When Bi substituting for Si in Cu3Si (C2/m) (1 in 8) is calculated with r2SCAN+D3(BJ), the density of electronic states g(E) within roughly 0.4 eV on either side of the Fermi level is 0.286 states/eV per atom. When Co6ZrSi4 (P-6m2) is calculated with TASK, the density of electronic states g(E) within roughly 0.4 eV on either side of the Fermi level is 0.574 states/eV per atom. We ran HSE06 on a substitutional Ge impurity at the Si site (site 2 of 3) in La2Pt3NiSi4 (C222) (1 in 12) and found that its energy of substitution is 0.41 eV. We ran PBEsol+SOC on BaSr2CrF8(110) (P-1) (3.5 Å film) and found that its maximum spin magnetic moment on a single atom is 3.622 μB and its largest orbital moment magnitude on any atom is 0.044 μB. When a neutral Cs-on-K antisite defect in Cs2KRhF6 (Fm-3m) (40-atom cell) is calculated with DD-RSH-CAM, the calculated widest DOS gap near the Fermi level E_F is 9.044 eV and the calculated ε(lowest unoccupied) − ε(highest occupied) is 9.044 eV. When Nb4SiBi2 (I4/mcm) is calculated with r2SCAN, the density of electronic states g(E) within roughly 0.4 eV on either side of the Fermi level is 0.550 states/eV per atom. When a neutral Pd-on-Pt antisite defect in RhPtPdSn (Pmmm) (32-atom cell) is calculated with BLYP, the density of electronic states g(E) within roughly 0.4 eV on either side of the Fermi level is 0.805 states/eV per atom. We ran HSE12s on the (110) surface of HfZr3VN5 (I4mm) (9.0 Å film) (remark: not the ground state) and found that its maximum spin magnetic moment on a single atom is 2.239 μB. When SrPd2GaSn(100) (P4/nmm) (9.2 Å film) is calculated with LDA (remark: doubtful: it includes the strain energy of another functional's geometry), the surface energy σ is 1.10 J/m². We ran HISS on Fe8Co2Si(100) (C2/m) (6.9 Å film) (remark: doubtful: it includes the strain energy of another functional's geometry) and found that its surface energy σ is 2.26 J/m². We ran HSE06 on a neutral vacancy on the Co sublattice in Rh9Co2Zn (P4/mmm) (48-atom cell) (remark: doubtful: the cells may be in different spin or electronic states, so their differences needn't come from the stated change) and found that its total spin moment m_s of the cell is 26.81 μB. We ran rVV10 on ZrICl (Cm) and found that its bulk modulus is 26 GPa.